Simulation summary

monoclinic ordered Ga2S1.5Te1.5 (C2/m) | rVV10 | energy of formation -0.32 eV/atom
trigonal ordered Cd0.25Hg0.25Zn0.5S (P3m1), ordering with P3m1 symmetry, 30% of pairs unlike | r2SCAN | volume 22.5 Å³/atom